DFT results

## BaAg6Zn2 (space group P4/mmm, #123)
r²SCAN results
energy of formation: -0.09 eV per atom

## SrNb2O3(PO4)2 (space group R-3m, #166)
r²SCAN results
energy of formation: -2.82 eV per atom

## PaI3Br (space group C2/m, #12)
r2SCAN+rVV10 results
energy of formation: -1.22 eV per atom

## Ba3InGa (space group C2/m, #12)
r²SCAN results
energy of formation: -0.39 eV per atom

## K2NdPmS4 (space group P2/m)
r2SCAN+rVV10 results
energy of formation: -2.16 eV per atom

## Zr3NiAs2 (space group Pnma, #62)
r²SCAN results
energy of formation: -1.05 eV per atom

## MnFe4B2P (space group I4/mcm, #140)
r²SCAN results
energy of formation: -0.32 eV per atom

## YMgAu4Zn2 (space group R-3m, #166)
r²SCAN results
energy of formation: -0.55 eV per atom